First-principles data

Crystal & Space group & System & Method & Remark & Work function [eV] \\
\hline
Zr$_{4}$SnC$_{2}$Sb(11$\bar{2}$0) surface & P$\bar{6}$m2 & 6.7 Å thick film & HSE06 & - & 3.3 \\
PbSnPo$_{2}$(11$\bar{2}$0) surface & R$\bar{3}$m & 6.9 Å thick film & HSE06 & - & 4.4 \\
Be2H3BO5 & P1 & sheet, 2 layers & rVV10 & doubtful & 2.6 \\
RhNi$_{3}$ intermetallic & Pm$\bar{3}$m & (111) face, 6.2 Å thick film & PBEsol & - & 5.2 \\